FeCo2Ga (Fm-3m), (110) surface, 6.0 Å film / PBEsol / electronic density of states near the Fermi level (within about 0.2 eV): 0.861 states/eV per atom / spin polarization ratio near the Fermi energy: -40.39 % / largest local magnetic moment (spin contribution): 2.786 μB
SnCa3 (#194), (0001)-oriented surface, 5.6 Å thick / optB88-vdW / electronic density of states near the Fermi level (within about 0.2 eV): 1.190 states/eV per atom
CoNi3 (P4/mmm), (110) surface, 3.5 Å film / r²SCAN / electronic density of states near the Fermi level (within about 0.2 eV): 1.267 states/eV per atom / spin polarization ratio near the Fermi energy: -74.57 % / largest local magnetic moment (spin contribution): 2.027 μB
ZnMg2Si, thin film exposing the (010) face, roughly 8 angstroms thick, using the ordered phase's crystallographic axes / PBEsol / electronic density of states near the Fermi level (within about 0.2 eV): 0.449 states/eV per atom
GaRh2YSi (#129) / HISS / electronic density of states near the Fermi level (within about 0.2 eV): 0.436 states/eV per atom
Ga3ZnCo4 (#166), (10-10)-oriented surface, 5.8 Å thick / PBEsol / electronic density of states near the Fermi level (within about 0.2 eV): 1.069 states/eV per atom / spin polarization ratio near the Fermi energy: -58.58 % / largest local magnetic moment (spin contribution): 0.916 μB
Al2MnGe, thin film exposing the (001) face, slab thickness of about 8 Å, indexed in the ordered cell, Al atoms nearest the surface replaced with In / r²SCAN / electronic density of states near the Fermi level (within about 0.2 eV): 0.472 states/eV per atom / spin polarization ratio near the Fermi energy: -32.69 % / largest local magnetic moment (spin contribution): 3.341 μB
Y2AgSe (Cmcm), (001) surface, 4.1 Å film / HSE06 / electronic density of states near the Fermi level (within about 0.2 eV): 0.564 states/eV per atom
BaLaPd2Sb2 (P-3m1), (11-20) surface, 9.1 Å film / r²SCAN (remark: doubtful) / electronic density of states near the Fermi level (within about 0.2 eV): 0.575 states/eV per atom
VAuAg2S4 (#121) / PBEsol / electronic density of states near the Fermi level (within about 0.2 eV): 0.192 states/eV per atom / VRH shear modulus G: 8.60 GPa / VRH Young's modulus: 24.85 GPa / elastic stiffness coefficient c11: 89.97 GPa / elastic stiffness coefficient c12: 71.48 GPa / elastic stiffness coefficient c13: 68.90 GPa
SnInSb (#156), (11-20)-oriented surface, 6.4 Å thick / r²SCAN / electronic density of states near the Fermi level (within about 0.2 eV): 0.213 states/eV per atom
NiTa8 (#139), (110)-oriented surface, 13.5 Å thick / HSE06 / electronic density of states near the Fermi level (within about 0.2 eV): 0.852 states/eV per atom
VNbC (#12), (010)-oriented surface, 6.0 Å thick / r²SCAN / electronic density of states near the Fermi level (within about 0.2 eV): 0.707 states/eV per atom
InTi8 (#139), (100)-oriented surface, 17.7 Å thick / r²SCAN / electronic density of states near the Fermi level (within about 0.2 eV): 1.322 states/eV per atom
CuAgLa2 (#31), (100)-oriented surface, 7.0 Å thick / PBEsol / electronic density of states near the Fermi level (within about 0.2 eV): 1.111 states/eV per atom
Cu3Ag (#123), (110)-oriented surface, 11.4 Å thick / r²SCAN (remark: doubtful) / electronic density of states near the Fermi level (within about 0.2 eV): 0.341 states/eV per atom
ScAgCuIn (F-43m), (110) surface, 6.9 Å film / HSE06 / electronic density of states near the Fermi level (within about 0.2 eV): 0.490 states/eV per atom
Sn2Lu, thin film exposing the (001) face, thickness of about 8 Å, with substitution of the outermost Lu by Y / r²SCAN (remark: doubtful) / electronic density of states near the Fermi level (within about 0.2 eV): 0.434 states/eV per atom
Ca2MgPt2, (100) film, about 9 Å thick, with Ba for the outermost Ca / HSE06 (remark: doubtful) / electronic density of states near the Fermi level (within about 0.2 eV): 0.397 states/eV per atom
Pd4RhSc5 (#123), (110)-oriented surface, 9.2 Å thick / HISS (remark: doubtful: the average over energy may be far from the value at the Fermi level itself, and can even change the other way) / electronic density of states near the Fermi level (within about 0.2 eV): 0.424 states/eV per atom
Mn4FePtNi4 (P4/m), (110) surface, 18.8 Å film / HSE06 / electronic density of states near the Fermi level (within about 0.2 eV): 0.191 states/eV per atom / spin polarization ratio near the Fermi energy: 11.82 % / largest local magnetic moment (spin contribution): 4.272 μB
Al8Mo2Nb, thin film exposing the (100) face, slab thickness of about 14 Å, indexed in the ordered cell, Al atoms nearest the surface replaced with Ti / HISS / electronic density of states near the Fermi level (within about 0.2 eV): 0.211 states/eV per atom
La3NTeSe (#11), (110)-oriented surface, 3.8 Å thick / PBEsol / electronic density of states near the Fermi level (within about 0.2 eV): 0.980 states/eV per atom
Ti4Al3, (0001) film, about 11 Å thick, with Si for the outermost Al / r²SCAN (remark: doubtful: the cells may be in different spin or electronic states, so their differences needn't come from the stated change) / electronic density of states near the Fermi level (within about 0.2 eV): 0.658 states/eV per atom